Simulation summary

Crystal & Space group & Method & Bulk modulus [GPa] \\
\hline
Cu7Au2 & P-31m & EAM (force field) & 114 \\
HfSiC2 & P63mc & PET-OMAD-S (machine-learned potential) & 168 \\